DD-RSH-CAM run on Mg1 Se4 Zn3 (P-43m), Ca_Zn defect, alloy with an ordered atomic arrangement (remark: a charge may not be stable; a further charge may be stable) finished: highest thermodynamically stable charge state = 2 e, lowest thermodynamically stable charge state = 0.00 e
r2SCAN run on niobium subnitride (P-31m), La_Nb defect (remark: not checked against measurements) finished: dissolution energy of La with elemental bulk La and Nb as reference states = 2.77 eV
PBE0-D3(BJ) on r2SCAN+rVV10 geometries run on glassy MgSiO3, reaction Si-O + HBr → Si-Br + H-O of one molecule with one Si-O bond, lowest of all such bonds tested (remark: the same calculation in r2SCAN+rVV10 missed its lab check on reaction energies; a learned potential made the glass; the search is unsure in glasses with a metal; the attacked bond doesn't fully break) finished: E(product) − E(empty glass) − E(free molecule) = 0.31 eV
transition-state theory on r2SCAN+rVV10 run on single cobalt adatom on Cu(111) whose surface layer is a quarter Ag (remark: not checked against measurements; the added element's arrangement is assumed) finished: rate constant k_hop(25 °C) per path, easiest direction = 71000 s⁻¹, rate constant k_hop(100 °C) per path, easiest direction = 2.6e+06 s⁻¹, rate constant k_hop(250 °C) per path, easiest direction = 1.6e+08 s⁻¹, rate constant k_hop(400 °C) per path, easiest direction = 1.5e+09 s⁻¹
r2SCAN run on the (50-53) twin boundary in WC-type TaN (remark: not checked against measurements; a lower structure may exist) finished: grain boundary formation energy = 2.756 J/m^2, excess volume per unit interface area = 0.54 Å
HSE06 run on monoclinic zirconium oxide (P2_1/c), Sc_Zr–H_i pair, charge -1, spin 1/2, about C1 symmetry, nucleus: Zr with 7 O at 2.09 to 2.26 Å, 3.35 Å from the atom with the most spin (remark: this charge is never the stable one) finished: net unpaired spin inside the atomic Voronoi polyhedron = 0.134 electrons, site-projected net spin of s character (PAW sphere) = 0.011 electrons, d-orbital spin population in the atom's PAW sphere = 0.097 electrons, Nf↑ − Nf↓ in the atom's PAW sphere = 0.001 electrons
HSE06 on r2SCAN geometries run on amorphous Ga-Zn mixed oxide with a molar Ga-to-Zn ratio of 1:5, Zn atom (bonded to 4 O; 3.90 Å from the defect) at interstitial H (charge -1; as H on metal; nearest metals Zn at 1.6 Å, Zn at 1.7 Å, Zn at 2.4 Å, Zn at 2.4 Å and Zn at 3.0 Å) (remark: such values missed their lab check; a learned potential made the glass; usually not the lowest form at this charge) finished: C_Q(⁶⁷Zn) = -19.6 MHz
HSE06 ΔSCF on r2SCAN+rVV10 geometries run on hydroxylated h-La2O3(0001) with 10.0 OH nm⁻², C atom (in C4H12HfN2; bonded to 3 H and N; one of 4 alike) of the adsorbed product of the step O-H* + O-Hf(NMe2)3* → (O)2Hf(NMe2)2* + HNMe2 (earlier: Hf(NMe2)4 binds at O-H and loses NMe2 as HNMe2), adsorbate coverage of 0.83 per nm² (remark: not checked against measurements; one of several forms of this termination; the surface is metastable, as it has a lower form; the product may have lower forms; a little less sure, as it converged slowly) finished: C 1s CLS referenced to C bonded to 3 H and N in free Hf(NMe2)4, average of 8 like atoms = -1.56 eV
optB88-vdW//rev-vdW-DF2 run on Al(CH3)2Cl* → Al(CH3)2* + Cl* on Al/Rh-terminated RhAl(110) with 3.0 preadsorbed PF3 per nm², 1.01 nm² surface supercell (remark: the same calculation in rev-vdW-DF2 missed its lab check on clean surfaces' barriers; the saddle has no imaginary mode on a rigid slab) finished: forward barrier Ea,fwd, referenced to the adsorbed reactant = 0.17 eV, transition-state level on the energy profile, with the gas-phase reactant as zero = -1.23 eV, transition-state energy relative to that on the clean surface, both referenced to the gas phase = 0.22 eV
transition-state theory on HSE06-D3(BJ)//r2SCAN+rVV10 run on α-cristobalite SiO2(101) with 4.9 single silanols per nm², reaction O-Ti(OEt)3* + H → O-Ti(OEt)2* + EtOH (ligand's removal by a hydrogen atom; following O-H* + Ti(OEt)4 → O-Ti(OEt)3* + EtOH; the grafted Ti is bonded to one O of the surface), 1.63 nm² cell (remark: not checked against measurements) finished: log10 of the barrier-crossing rate in s⁻¹ per vacant site from the gas phase at 100 °C and 1 Torr = 0.3, log10 of the barrier-crossing rate in s⁻¹ per vacant site from the gas phase at 200 °C and 1 Torr = 1.2, log10 of the barrier-crossing rate in s⁻¹ per vacant site from the gas phase at 300 °C and 1 Torr = 1.8, log10 of the barrier-crossing rate in s⁻¹ per vacant site from the gas phase at 400 °C and 1 Torr = 2.2
PBEsol run on otherwise hydrogen-covered germanium (110) face, band of the Ge-P stretch of PH2 bonded to Ge (one mode per cell) at the reacting site after the step PH3(g) → PH2* + H* (at two bonded surface atoms (bare Ge and bare Ge)), 1.4 nm² supercell (remark: not checked against measurements; another conformer than in r2SCAN+rVV10; the product may have lower forms) finished: absolute IR intensity A per cell (E-field perpendicular to the surface) = 0.9 km/mol
rev-vdW-DF2 run on the reaction CH3CH2OH* → CH2CH2OH* + H* on Ru(0001) precovered with 5.9 CH3 per nm², 1.02 nm² cell (remark: this method missed its lab check on clean surfaces' barriers) finished: forward barrier Ea,fwd, referenced to the adsorbed reactant = 0.79 eV, transition-state energy relative to the separately adsorbed products = 0.99 eV, transition-state level on the energy profile, with the gas-phase reactant as zero = 0.31 eV
r2SCAN run on an O vacancy holding one H in amorphous In-Si-Zn oxide (In:Si:Zn = 3:1:2) (remark: a learned potential made the glass; not checked against measurements) finished: site-to-site spread (SD) of the lowest single-jump barrier, metal-site H to OH, q = +1 = 0.31 eV, standard deviation of the minimum single-jump activation energy across sites (H hopping among metals, charge +1) = 0.52 eV
PBEsol on HSE06 geometries run on wurtzite GaN (P63mc), Sn on Ga's site next to a vacancy of N, charge +1, spin 1/2, about C1 symmetry, nucleus: Ga with 3 N at 1.90 to 1.93 Å, 3.24 Å from the atom with the most spin (remark: the isotropic part lacks core polarization) finished: isotropic hyperfine parameter a(⁶⁹Ga) = 394 MHz, dipolar hyperfine coupling T(⁶⁹Ga) (A∥ = A_iso + 2T) = 25.6 MHz
G0W0@r2SCAN + r2SCAN relaxation energies run on B-Nb2O5 (C2/c), interstitial Ni (remark: a lower state may be missing; less sure for a partly filled d or f shell; a charge may not be stable; the host's gap is unsure; a doubtful quasiparticle; not converged with the cell's size; not checked against measurements) finished: ε(+1/0) − Ev = 3.83 eV
r2SCAN run on rutile germanium oxide (P4_2/mnm), Ca_i defect, in the lowest-energy configuration along its migration path (remark: a rival form or path lies close; not checked against measurements) finished: lowest principal value of the force dipole tensor at defect charge q = +2, Fermi level at the top of the valence band (positive when it dilates the crystal) = 28.1 eV, middle eigenvalue of the elastic dipole tensor, charge state +2, EF at the valence band maximum (positive for lattice expansion) = 36.1 eV, highest principal component of the elastic dipole tensor, P_max (charge state +2, Fermi level at the valence band maximum, positive for expansion of the host) = 49.3 eV